WMoSe2S2 (P-6m2), Se on S's site, in the growth that favours it most by r2SCAN+rVV10 with HSE06 band edges → defect formation energy with EF halfway between the VBM and CBM -0.06 eV